When the (S_O–Nb_Hf) defect complex in m-HfO₂ (charge 0, spin 1/2, on the O site with 3 Hf at a mean 2.08 Å, about C1 symmetry, nucleus: Nb with 6 O at 2.09 to 2.23 Å and 1 S at 2.31 Å, part of the defect and with the most spin) is calculated with DD-PBE0 on HSE06 geometries (remark: not checked against measurements), the quadrupole coupling eQVzz/h of ⁹³Nb is 87.1 MHz.